Task: estimate the r2SCAN+rVV10 result for (cyclopentadienyl)tris(dimethylamido)hafnium adsorbed on a full inhibitor layer of C6H6 (bound by C6H6 → C6H6*; 2.5 per nm²), less one molecule per cell, on clean (0001) facet of Ru (supercell area of 1.57 nm²).
Answer: closest approach of the molecule's C to any surface Ru atom 2.16 Å, height of the precursor Hf atom above the topmost heavy atom of the undisturbed layer 2.1 Å and net Bader charge on the adsorbed molecule -0.38 e